Computed values

## Nb12Sn3Ge (space group Pmmm)
r2SCAN results
states at the Fermi level per eV per atom of its element (Nb 4d): 1.53
states at the Fermi level per eV per atom of its element (Sn 5s): 0.036
states at the Fermi level per eV per atom of its element (Sn 5p): 0.36
states at the Fermi level per eV per atom of its element (Ge 4s): 0.040
states at the Fermi level per eV per atom of its element (Ge 4p): 0.33

## rhombohedral Cr₂IrN (space group R3m)
r2SCAN results
states at the Fermi level per eV per atom of its element (Cr 3d): 0.54
states at the Fermi level per eV per atom of its element (Ir 5d): 0.51
states at the Fermi level per eV per atom of its element (N 2p): 0.10

## rhombohedral Ba₂GeIr₃O₁₂ (space group R3̄m)
r2SCAN results
states at the Fermi level per eV per atom of its element (Ba 5d): 0.020
states at the Fermi level per eV per atom of its element (Ge 4s): 0.003
states at the Fermi level per eV per atom of its element (Ge 4p): 0.003
states at the Fermi level per eV per atom of its element (Ir 5d): 0.28
states at the Fermi level per eV per atom of its element (O 2p): 0.062

## tetragonal SrMgPt₂Zn (space group I4̄m2)
r2SCAN results
states at the Fermi level per eV per atom of its element (Sr 4d): 0.33
states at the Fermi level per eV per atom of its element (Pt 5d): 0.20
states at the Fermi level per eV per atom of its element (Zn 3d): 0.009

## monoclinic Sc₃Zr₂Ni₂ (space group C2/m)
r2SCAN results
states at the Fermi level per eV per atom of its element (Sc 3d): 0.70
states at the Fermi level per eV per atom of its element (Zr 4d): 1.05
states at the Fermi level per eV per atom of its element (Ni 3d): 0.32

## monoclinic Ti₂Cr₂C₃ (space group C2/m)
r2SCAN results
states at the Fermi level per eV per atom of its element (Ti 3d): 0.42
states at the Fermi level per eV per atom of its element (Cr 3d): 0.88
states at the Fermi level per eV per atom of its element (C 2p): 0.11

## hexagonal Mo₄Fe₃ (space group P6/mmm)
r2SCAN results
states at the Fermi level per eV per atom of its element (Mo 4d): 0.89
states at the Fermi level per eV per atom of its element (Fe 3d): 0.84

## hexagonal Ba₂Ca₃Al₅Sn (space group P6̄m2)
r2SCAN results
states at the Fermi level per eV per atom of its element (Ba 5d): 0.15
states at the Fermi level per eV per atom of its element (Ca 3d): 0.24
states at the Fermi level per eV per atom of its element (Al 3p): 0.27
states at the Fermi level per eV per atom of its element (Sn 5s): 0.010
states at the Fermi level per eV per atom of its element (Sn 5p): 0.20

## tetragonal Mg₅NiRh₄ (space group P4/mmm)
r2SCAN results
states at the Fermi level per eV per atom of its element (Ni 3d): 0.50
states at the Fermi level per eV per atom of its element (Rh 4d): 0.55

## tetragonal ZrCuP (space group I4/mmm)
r2SCAN results
states at the Fermi level per eV per atom of its element (Zr 4d): 0.64
states at the Fermi level per eV per atom of its element (Cu 3d): 0.12
states at the Fermi level per eV per atom of its element (P 3p): 0.20

## orthorhombic Cu₅Sb (space group Cmmm)
r2SCAN results
states at the Fermi level per eV per atom of its element (Cu 3d): 0.10
states at the Fermi level per eV per atom of its element (Sb 5s): 0.054
states at the Fermi level per eV per atom of its element (Sb 5p): 0.54

## orthorhombic Hf₆Fe₅Rh (space group Immm)
r2SCAN results
states at the Fermi level per eV per atom of its element (Hf 5d): 0.31
states at the Fermi level per eV per atom of its element (Fe 3d): 0.37
states at the Fermi level per eV per atom of its element (Rh 4d): 0.25